First-principles data

NpTe (Pm-3m), P substituting for Te, 1 in 16 | HISS | total magnetization of the cell: 76.25 μ_B | maximum local spin moment: 4.136 μ_B
Hf$_2$CN$_4$ (P$\bar{3}$m1), Hf-site Bi ($\mathrm{Bi_{Hf}}$), substitution level 1/8 | r2SCAN | total magnetization of the cell: 1 μ_B | maximum local spin moment: 0.149 μ_B
cesium potassium zinc antimonide (Cs$_2$K$_2$ZnSb$_2$) (R$\bar{3}$m), neutral Sb antisite on the Zn site ($\mathrm{Sb_{Zn}}$), calculated in a cell of 28 atoms | r²SCAN+D4 | total magnetization of the cell: 1 μ_B | maximum local spin moment: 0.205 μ_B
magnesium iron aluminum oxide (MgFeAlO$_4$) (Imma), O-site Cl ($\mathrm{Cl_{O}}$) (next to 2 Al, 1 Fe and 1 Mg), substitution level 1/16 | PBEsol (remark: doubtful: the cell isn't fully relaxed) | total magnetization of the cell: 0.043 μ_B | maximum local spin moment: 3.876 μ_B
NaSnGaF6 (P312), neutral F interstitial, 27-atom cell | PBEsol | total magnetization of the cell: 1 μ_B | maximum local spin moment: 0.215 μ_B
MgSiO3 post-perovskite (Cmcm), Cr substituting for Mg, 1 in 12 | N12 | total magnetization of the cell: 4 μ_B | maximum local spin moment: 3.576 μ_B
Cd$_2$Zn$_2$SSe$_3$ (Amm2), Se-site Bi ($\mathrm{Bi_{Se}}$) (site 2 of 2), substitution level 1/12 | PBEsol (remark: doubtful: the moment doesn't fit the electron count, so bands are partly filled on this k-mesh) | total magnetization of the cell: 0.852 μ_B | maximum local spin moment: 0.178 μ_B
intermetallic MnFe$_2$Ni$_2$ (R$\bar{3}$m), Fe-site Ru ($\mathrm{Ru_{Fe}}$), substitution level 1/14 | r2SCAN (remark: doubtful) | total magnetization of the cell: 74.86 μ_B
HfMoFe4 (F-43m), Sc substituting for Hf, 1 in 4 | r2SCAN (remark: doubtful) | total magnetization of the cell: 37.09 μ_B
stillwellite-type strontium borophosphate, neutral H at an interstitial site ($\mathrm{H_{i}}$), calculated in a cell of 24 atoms | MS2 | total magnetization of the cell: 1 μ_B
NaBiF6 (R-3), Mg substituting for Na, 1 in 4 | r²SCAN+D3(BJ) (remark: doubtful) | total magnetization of the cell: 0.481 μ_B | maximum local spin moment: 0.029 μ_B
sodium aluminum arsenide (Na$_3$AlAs$_2$) (Ibam), neutral missing Al atom ($\mathrm{V_{Al}}$), calculated in a cell of 48 atoms | r2SCAN | total magnetization of the cell: 3 μ_B | maximum local spin moment: 0.337 μ_B